| formula | space group | system | functional | energy difference ΔE with respect to the unstrained lattice [meV/atom] | average in-plane normal stress (+ tensile, − compressive) [GPa] |
|---|---|---|---|---|---|
| trigonal BaSr2Ti3O9 | P-3m1, trigonal | under biaxial strain of +2% in the (11-20) plane | rigid-ion Morse (force field) | 10.30 | 6.489 |